Calculated properties

According to DD-r2SCAN, a Pd-on-Si substitution in β-Si3N4 in P63/m, #176 (M_tot = 2 μ_B at q = -2, M_tot = 1 μ_B at q = -3) (remark: such values missed their lab check) has an Eem for electron capture at q = -2 (vertical, if radiative) of 1.41 eV, a vertical photoionisation energy for electron release from charge state -3 of 3.41 eV, a vertical emission energy for radiative capture of a hole by the defect in charge state -3 of 3.54 eV and a Franck-Condon photoionization energy for hole release from charge -2 of 5.55 eV. At the DD-r2SCAN level, Al on Si's site in HfSiO4 in I41/amd (net spin 2 μB at charge +1 and 1 μB at charge 0) (remark: the same atoms are lower as another defect; such values missed their lab check) shows an Eem for electron capture at q = +1 (vertical, if radiative) of 6.30 eV and a Franck-Condon photoionization energy for hole release from charge +1 of 2.29 eV. According to HSE06, a vacancy on the La sublattice in hexagonal La2O3 in P-3m1, #164 (net spin moment: 1 μB for charge 0, 0 μB for charge -1, metastable defect configuration for charge -1) (remark: the same atoms are lower as another defect; such energies were too low in their lab check) has an Eem for electron capture at q = 0 (vertical, if radiative) of 2.55 eV. According to DD-r2SCAN, a Ru interstitial in α-Al2O3 in R-3c, #167 (M_tot = 2 μ_B at q = +4, M_tot = 1 μ_B at q = +3) (remark: the same atoms are lower as another defect; it has rearranged away from the named sites; an unsure charge correction; such values missed their lab check) has an Eem for electron capture at q = +4 (vertical, if radiative) of 7.09 eV, a vertical photoionisation energy for electron release from charge state +3 of 9.33 eV, a vertical emission energy for radiative capture of a hole by the defect in charge state +3 of 0.82 eV and a Franck-Condon photoionization energy for hole release from charge +4 of 3.06 eV.